With DFT-PBEsol, we obtain for a (110) surface slab of GaN (gallium(III) nitride) (about 8 Å thick) a conduction band minimum below the vacuum level of 4.12 eV.
Calculations on an ultrathin sheet of GaTeCl (space group Pnnm, #58) (1 layer) with r2SCAN+D3(BJ)-ATM yield a conduction band minimum below the vacuum level of 4.11 eV.
Calculations on a (100) slab of CrTaO4 (chromium(III) tantalate) (space group Pmn21, #31) (7.6 Å film) with WC yield a conduction band minimum below the vacuum level of 4.99 eV.
With revPBE, we obtain for the (010) surface of Ge2STe (space group Cm) (8.1 Å film) a conduction band minimum below the vacuum level of 3.73 eV.
Calculations on a (111) slab of antifluorite dilithium selenide (13.7 Å film) with DFT-PBEsol yield a conduction band minimum below the vacuum level of 1.44 eV.
Calculations on the (11-20) surface of GaAlN2 (space group P3m1) (4.7 Å film) with PBE+D3(BJ) yield a conduction band minimum below the vacuum level of 3.78 eV.
Calculations on a (010) slab of Zn5SSe3Te (space group Imm2, #44) (4.0 Å film) with DFT-PBE yield a conduction band minimum below the vacuum level of 2.76 eV.
With DFT-PBEsol, we obtain for a (11-20) slab of ferroelectric lithium metatantalate (7.7 Å film) a conduction band minimum below the vacuum level of 3.97 eV.
Calculations on a (110) surface slab of HgTe (mercuric telluride) (about 12 Å thick) with HSE06@PBE yield a conduction band minimum below the vacuum level of 4.19 eV.
With DFT-PBEsol, we obtain for a (11-20) slab of GeSi3 (space group P3m1, #156) (3.9 Å film, hydrogen-capped) a conduction band minimum below the vacuum level of 2.76 eV.
With DFT-PBE, we obtain for a (100) slab of SnZr2SiO8 (space group I-4m2, #119) (3.4 Å film) a conduction band minimum below the vacuum level of 4.29 eV.
With DFT-PBE, we obtain for the (11-20) surface of La3YO6 (space group P3m1) (5.8 Å film) a conduction band minimum below the vacuum level of 1.15 eV.
With DFT (r2SCAN), we obtain for a (110) slab of zincblende aluminium nitride (13.9 Å film) a conduction band minimum below the vacuum level of 2.55 eV. Experiment gives AlN (P63mc) an electron affinity of 1.9 eV.
With hybrid DFT (HSE06), we obtain for the (11-20) surface of In2PAs (space group R3m) (6.4 Å film) a conduction band minimum below the vacuum level of 4.26 eV.
With DFT-PBEsol, we obtain for a (010) slab of TiLa2MgO6 (space group P21/c, #14) (11.1 Å film) a conduction band minimum below the vacuum level of 2.84 eV.
Calculations on an ultrathin sheet of Ga3Te2Se with DFT (LDA) yield a conduction band minimum below the vacuum level of 3.74 eV.
With DFT (LDA), we obtain for the (11-20) surface of InGaNSb (space group R3m) (3.9 Å film) a conduction band minimum below the vacuum level of 3.78 eV.
Calculations on a (100) slab of AlGa2As2Sb (space group I-4m2, #119) (4.2 Å film) with vdW-DF-cx yield a conduction band minimum below the vacuum level of 3.75 eV.
With DFT-PBE, we obtain for the (10-10) surface of ZrSiC2 (space group P63mc) (8.8 Å film) a conduction band minimum below the vacuum level of 3.72 eV.
Calculations on an ultrathin sheet of InTe (indium(II) telluride) (space group P63/mmc, #194) (3 layers) with PBE+D3 yield a conduction band minimum below the vacuum level of 4.09 eV.
Calculations on a (001) slab of scheelite-type rubidium pertechnetate (6.5 Å film) with DFT-PBE yield a conduction band minimum below the vacuum level of 3.66 eV.
With DFT-PBEsol, we obtain for a (100) slab of HfZrO4 (hafnium zirconate) (space group C2/m, #12) (11.8 Å film) (remark: doubtful: the cell's symmetry or starting geometry may have kept it from a lower structure) a conduction band minimum below the vacuum level of 3.28 eV.
With BLYP, we obtain for a (11-20) slab of Pb5S4Se (space group R-3m, #166) (6.4 Å film) a conduction band minimum below the vacuum level of 4.04 eV.
Calculations on a (001) slab of scheelite lanthanum orthoniobate (5.9 Å film) with DFT-PBE yield a conduction band minimum below the vacuum level of 2.62 eV.
Calculations on a (11-20) slab of AlTlPAs (space group P3m1, #156) (8.2 Å film) with DFT-PBE yield a conduction band minimum below the vacuum level of 4.10 eV.
With DFT-PBEsol, we obtain for a (111) slab of Si (elemental silicon) (12.6 Å film, hydrogen-capped) a conduction band minimum below the vacuum level of 3.87 eV.
With DFT-PBE, we obtain for a sheet of Zr4Se4TeS3 (remark: doubtful) a conduction band minimum below the vacuum level of 5.16 eV.
Calculations on the (110) surface of Cs3K2Cl5 (space group P4/mmm) (8.6 Å film) with DFT-PBE yield a conduction band minimum below the vacuum level of 1.21 eV.
Calculations on an ultrathin sheet of In4TeSeS2 (space group Pm, #6) (2 layers) with r2SCAN+D3(BJ) (remark: doubtful) yield a conduction band minimum below the vacuum level of 4.14 eV.
With DFT-PBEsol, we obtain for the (11-20) surface of SrAs2O6 (space group P-31m) (9.8 Å film) a conduction band minimum below the vacuum level of 4.62 eV.
Calculations on a (110) slab of cubic thallous iodide (8.9 Å film) with DFT (r2SCAN) yield a conduction band minimum below the vacuum level of 3.59 eV. Experiment gives TlI (Cmcm) an electron affinity of 3 eV.
With PBE+D3(BJ), we obtain for a (11-20) slab of Cs2O (cesium monoxide) (space group R-3m, #166) (6.4 Å film) a conduction band minimum below the vacuum level of 1.63 eV. When Cs2O (R-3m) is measured, the electron affinity is 0.6 eV (n-type).